Computed values

Ba₂O₁₆Te₇ in C2 was studied in PBE0, where its calculated direct band gap equals 4.87 eV, its bandgap calculated with spin–orbit coupling (SOC) equals 4.63 eV, its density ρ equals 5.35 g/cm³ and its decomposition energy ΔE_d (compound minus competing phases) equals 71 meV per atom. Within r2SCAN, Ra2Pd2Au in Cmcm is found to have a magnetization M of 0.0 μB per atom. MnP-type PdSi in Pnma (spin-orbit: if heavy) was studied in linear response in r2SCAN, where its electron-phonon coupling constant equals 0.36. Within ensemble Monte Carlo (on r2SCAN's valleys corrected by HSE06), Cd₄Mg₂NaTe₈Y in P-3m1 (bands: hse06, direction: fastest, kelvin: 300, field: 100, length: 50) (remark: still rising where the simulation ends) is found to have a maximum of the electron velocity–field curve of 0.74 10⁷ cm/s. Within G₀W₀@r2SCAN, Mg₂Os₄Si₅ in Ibam (start: r²SCAN) is found to have a hot-electron lifetime at 2 eV (G0W0) of 8.6 fs, a hot-electron inelastic mean free path at 2 eV calculated with G0W0 of 2.7 nm, a hot-hole lifetime at 2 eV (G0W0) of 7.3 fs, a G0W0 hole inelastic mean free path at 2 eV of 1.6 nm and a hot-electron inelastic mean free path at 5 eV calculated with G0W0 of 1.2 nm. CsF₈Li₂ScTl₂ in P-3m1 was studied in HSE06, where its calculated E_gap equals 6.2 eV. Within r2SCAN, the (10-2) surface of BeCdZn2P4 in P21 is found to have a surface energy σ of 0.7 J/m². GaInRb₂Te₄ in I-42m was studied in r2SCAN+rVV10, where its density ρ equals 5.16 g/cm³, its decomposition energy ΔE_d (compound minus competing phases) equals 4 meV per atom and its cohesive energy equals 3.04 eV atom⁻¹. Within r2SCAN, the (112) surface plane of nickel sulphate (NiSO₄) in Cmcm is found to have an IP of 7.8 eV. GeS₄Zn₂ in I-4 was studied in r2SCAN, where its density ρ equals 3.81 g/cm³, its decomposition energy ΔE_d (compound minus competing phases) equals 19 meV per atom and its cohesive energy equals 3.38 eV atom⁻¹. BeCo₂O₄ in Pnma (temperature: 300) was studied in HSE06, where its HSE06 lattice thermal conductivity κ_lat in the c direction at 300 K from the phonon Boltzmann equation equals 83.00 W/(m·K). Within r2SCAN, C₅Ti₄Zr in C2/m is found to have an E_f of -0.9 eV atom⁻¹.